Task: estimate the r²SCAN+rVV10 result for hexagonal CaCsSb in P6_3/mmc.
Answer: main component Vzz of the calcium EFG tensor 6.63 10²¹ V/m², calcium quadrupole asymmetry parameter 0.00, frequency of the highest ⁴³Ca NQR transition 1.40 MHz and CQ(⁴³Ca) 6.54 MHz